According to ωB97X-D3(BJ), the reactant complex of the gas-phase protolysis Co(tmeda)Cl2 + N2H4 → Co(NH2NH)(tmeda)Cl + HCl (quartet; tmeda: tetramethylethylenediamine) has a H–Cl separation for the bond created by the reaction of 2.45 Å and a Mayer bond order for the hydrogen–chlorine bond established in the course of the reaction of 0.07.
At the ωB97X-D3(BJ) level, the reactant complex of the gas-phase protolysis ZnCl2 + CH3OH → Zn(CH3O)Cl + HCl (singlet) shows a H–Cl separation for the bond created by the reaction of 3.12 Å and a Mayer bond order for the hydrogen–chlorine bond established in the course of the reaction of 0.00.
According to ωB97X-D3(BJ), the reactant-side complex (gas-phase protolysis, MoCl4 + N2H4 → Mo(NH2NH)Cl3 + HCl) (2S+1 = 3) has a H–Cl separation for the bond created by the reaction of 2.67 Å and a Mayer bond order for the hydrogen–chlorine bond established in the course of the reaction of 0.03.
According to ωB97X-D3(BJ), the reactant-complex minimum on the gas-phase potential energy surface for the protolysis WCl5 + CH3CH(CH3)OH → W(CH3CH(CH3)O)Cl4 + HCl (multiplicity: doublet) has a H–Cl separation for the bond created by the reaction of 2.65 Å and a Mayer bond order for the hydrogen–chlorine bond established in the course of the reaction of 0.02.